InGa6As6Sb (space group Cm), Sn substituting for Ga (site 5 of 6), 1 in 18; HSE; calculated energy of the lowest unoccupied state relative to the highest occupied state 0.000 eV